the reaction Ru(C2H5)Cp(CO)2(g) + 16 N2O(g) → Ru(s) + 9 CO2(g) + 5 H2(g) + 16 N2(g) | r2SCAN+rVV10//rev-vdW-DF2 (remark: this method missed its lab check, putting depositions too far uphill) | electronic energy of reaction -37.98 eV | free energy change of the reaction at 200 °C, 1 bar of each gas -48.02 eV | free energy change of the reaction at 300 °C, 1 bar of each gas -49.78 eV | free energy change of the reaction at 400 °C, 1 bar of each gas -51.59 eV
reaction TiCl4(g) + 2 SiCl4(g) + 6 H2(g) → TiSi2(s) + 12 HCl(g) | r2SCAN+rVV10//rev-vdW-DF2 (remark: this method missed its lab check, putting depositions too far uphill) | electronic energy of reaction 9.66 eV | free energy change of the reaction at 200 °C, 1 bar of each gas 7.39 eV | free energy change of the reaction at 300 °C, 1 bar of each gas 6.91 eV | free energy change of the reaction at 400 °C, 1 bar of each gas 6.44 eV
reaction Rh(acac)(CO)2(g) + 3 O2(g) → Rh(s) + 3 CO2(g) + 4 CO(g) + 7/2 H2(g), acac: acetylacetonate | RPBE//rev-vdW-DF2 (remark: this method missed its lab check, putting depositions too far uphill) | electronic energy of reaction -7.64 eV | free energy change of the reaction at 200 °C, 1 bar of each gas -12.58 eV | free energy change of the reaction at 300 °C, 1 bar of each gas -13.43 eV | free energy change of the reaction at 400 °C, 1 bar of each gas -14.29 eV
reaction MoF5(g) → 1/6 Mo(s) + 5/6 MoF6(g) | RPBE//rev-vdW-DF2 (remark: this method missed its lab check, putting depositions too far uphill) | electronic energy of reaction -0.28 eV | free energy change of the reaction at 200 °C, 1 bar of each gas 0.09 eV | free energy change of the reaction at 300 °C, 1 bar of each gas 0.17 eV | free energy change of the reaction at 400 °C, 1 bar of each gas 0.24 eV
reaction Sc(MeCp)3(g) + 3 Al(C2H5)3(g) → Al3Sc(s) + 3 cyclo[C(CH2)CHCHCHCH](g) + 9 C2H4(g) + 6 H2(g) | rev-vdW-DF2 (remark: this method missed its lab check, putting depositions too far uphill) | electronic energy of reaction 13.38 eV | free energy change of the reaction at 200 °C, 1 bar of each gas 2.86 eV | free energy change of the reaction at 300 °C, 1 bar of each gas 1.04 eV | free energy change of the reaction at 400 °C, 1 bar of each gas -0.78 eV
reaction 3 MoH2Cp2(g) + SiH3N(CH3)2(g) → Mo3Si(s) + 6 CpH(g) + CH3NCH2(g) + 2 H2(g) | optB88-vdW//rev-vdW-DF2 (remark: this method missed its lab check, putting depositions too far uphill) | electronic energy of reaction 0.78 eV | free energy change of the reaction at 200 °C, 1 bar of each gas -2.96 eV | free energy change of the reaction at 300 °C, 1 bar of each gas -3.74 eV | free energy change of the reaction at 400 °C, 1 bar of each gas -4.49 eV
reaction Ir(acac)(CO)2(g) + 6 O2(g) → Ir(s) + 7 CO2(g) + 3/2 H2(g) + 2 H2O(g), acac: acetylacetonate | r2SCAN+rVV10//rev-vdW-DF2 (remark: this method missed its lab check, putting depositions too far uphill) | electronic energy of reaction -24.54 eV | free energy change of the reaction at 200 °C, 1 bar of each gas -26.59 eV | free energy change of the reaction at 300 °C, 1 bar of each gas -26.98 eV | free energy change of the reaction at 400 °C, 1 bar of each gas -27.38 eV
the reaction Ni(tmeda)Cl2(g) + 2 Al(C2H5)3(g) → Ni(s) + 2 Al(C2H5)2Cl(g) + tmeda(g) + C2H4(g) + C2H6(g), tmeda: tetramethylethylenediamine | RPBE//rev-vdW-DF2 (remark: this method missed its lab check, putting depositions too far uphill) | electronic energy of reaction -2.07 eV | free energy change of the reaction at 200 °C, 1 bar of each gas -3.73 eV | free energy change of the reaction at 300 °C, 1 bar of each gas -4.04 eV | free energy change of the reaction at 400 °C, 1 bar of each gas -4.35 eV
1:1 reaction of gaseous Co(CO)4 and SiH2I2 yielding solid CoSi plus 4 CO and 2 HI in the gas phase | r2SCAN+rVV10//rev-vdW-DF2 (remark: this method missed its lab check, putting depositions too far uphill) | electronic energy of reaction 2.66 eV | free energy change of the reaction at 200 °C, 1 bar of each gas -0.01 eV | free energy change of the reaction at 300 °C, 1 bar of each gas -0.51 eV | free energy change of the reaction at 400 °C, 1 bar of each gas -1.00 eV
deposition of PtSi(s) from Pt(CH2CHCH2)2(g) and 1/2 Si2H6(g), releasing 2 CH3CHCH2(g) and 1/2 H2(g) | RPBE//rev-vdW-DF2 (remark: this method missed its lab check, putting depositions too far uphill) | electronic energy of reaction -3.06 eV | free energy change of the reaction at 200 °C, 1 bar of each gas -3.70 eV | free energy change of the reaction at 300 °C, 1 bar of each gas -3.85 eV | free energy change of the reaction at 400 °C, 1 bar of each gas -4.00 eV
reaction NbCp(CO)4(g) + 4 SiH3Cl(g) → NbSi2(s) + 5/3 CH3CCH(g) + 2 SiCl2(g) + 4 CO(g) + 31/6 H2(g) | r2SCAN+rVV10//rev-vdW-DF2 (remark: this method missed its lab check, putting depositions too far uphill) | electronic energy of reaction 7.68 eV | free energy change of the reaction at 200 °C, 1 bar of each gas 2.09 eV | free energy change of the reaction at 300 °C, 1 bar of each gas 1.03 eV | free energy change of the reaction at 400 °C, 1 bar of each gas -0.03 eV
reaction Ni(CH2CHCH2)Cp(g) + 2 SiH3N(CH3)2(g) → NiSi2(s) + CpH(g) + CH3CHCH2(g) + 2 HN(CH3)2(g) + H2(g) | r2SCAN+rVV10//rev-vdW-DF2 (remark: this method missed its lab check, putting depositions too far uphill) | electronic energy of reaction -1.89 eV | free energy change of the reaction at 200 °C, 1 bar of each gas -2.88 eV | free energy change of the reaction at 300 °C, 1 bar of each gas -3.13 eV | free energy change of the reaction at 400 °C, 1 bar of each gas -3.37 eV
1:1 reaction of gaseous Mo(CO)6 and Si2H6 yielding solid MoSi2 plus 6 CO and 3 H2 in the gas phase | RPBE//rev-vdW-DF2 (remark: this method missed its lab check, putting depositions too far uphill) | electronic energy of reaction 3.03 eV | free energy change of the reaction at 200 °C, 1 bar of each gas -1.67 eV | free energy change of the reaction at 300 °C, 1 bar of each gas -2.56 eV | free energy change of the reaction at 400 °C, 1 bar of each gas -3.44 eV
reaction 3 IrCl(CO)3(g) + 13/6 Si3H8(g) → Ir3Si5(s) + 3/2 SiCl2(g) + 9 CO(g) + 26/3 H2(g) | optB88-vdW//rev-vdW-DF2 (remark: this method missed its lab check, putting depositions too far uphill) | electronic energy of reaction -0.05 eV | free energy change of the reaction at 200 °C, 1 bar of each gas -8.67 eV | free energy change of the reaction at 300 °C, 1 bar of each gas -10.28 eV | free energy change of the reaction at 400 °C, 1 bar of each gas -11.89 eV
reaction Ir(EtCp)(cod)(g) → Ir(s) + 39/4 C(s) + 21/4 CH4(g), cod: 1,5-cyclooctadiene | RPBE//rev-vdW-DF2 (remark: this method missed its lab check, putting depositions too far uphill) | electronic energy of reaction -5.19 eV | free energy change of the reaction at 200 °C, 1 bar of each gas -8.25 eV | free energy change of the reaction at 300 °C, 1 bar of each gas -8.82 eV | free energy change of the reaction at 400 °C, 1 bar of each gas -9.37 eV
reaction Al(CH3CH(CH2)CH3)3(g) + Co(CH2CHCH2)(CO)3(g) → CoAl(s) + 3 CH3C(CH2)CH3(g) + 3/2 C2H2(g) + 3 CO(g) + 5/2 H2(g) | optB88-vdW//rev-vdW-DF2 (remark: this method missed its lab check, putting depositions too far uphill) | electronic energy of reaction 6.81 eV | free energy change of the reaction at 200 °C, 1 bar of each gas 0.44 eV | free energy change of the reaction at 300 °C, 1 bar of each gas -0.69 eV | free energy change of the reaction at 400 °C, 1 bar of each gas -1.83 eV